Calculated properties

Q: What does rigid-ion Morse (force field) give for MgZnO2 in P4/nmm (+3% uniaxial strain along [100])?
A: The strain energy per atom is 6.571 meV/atom and the uniaxial stress σ (positive in tension) is 7.380 GPa.

Task: estimate the optB86b-vdW result for barium cobalt oxide (Ba₃CoO₆) in C2/m.
Answer: electronic density of states near the Fermi level (within about 0.2 eV) 0.712 states/eV per atom, spin polarization ratio near the Fermi energy -97.58 % and maximum atom-resolved spin moment 1.495 μB

Task: estimate the evGW+BSE result for calcium carbide (CaC₂) in P4₂/mnm.
Answer: binding energy of the first direct exciton 0.510 eV and index of refraction at 589 nm (excitons included) 1.827
As measured, CaC2 (tetragonal, I4/mmm) has a refractive index of 1.75 (at 589 nm, 298 K).

Task: estimate the hybrid DFT (HSE06) result for iridium boride (Ir₂B₃) in P6₃/mmc.
Answer: electronic density of states near the Fermi level (within about 0.2 eV) 0.172 states/eV per atom

Q: What does DFT (r2SCAN) give for Rb₄HClBr₂ in P2/m (-1% uniaxial strain parallel to [001])?
A: The calculated direct gap E_g,dir is 4.205 eV.

Q: What does optB86b-vdW give for the Nb-Mo-Pt compound NbMoPt₄ in Pmmm (remark: doubtful: it includes the strain energy of another functional's geometry)?
A: The formation enthalpy is -0.6 eV atom⁻¹.

Q: What does HISS give for PtNiGe₂Si₂ in R3̄m (+2.4% uniaxial strain parallel to [0001])?
A: The calculated electronic band gap is 0.0 eV.

Task: estimate the MS1 result for the Sr-Mg-Al compound SrMgAl₄ in P6/mmm.
Answer: mean atomic volume 23 Å3/atom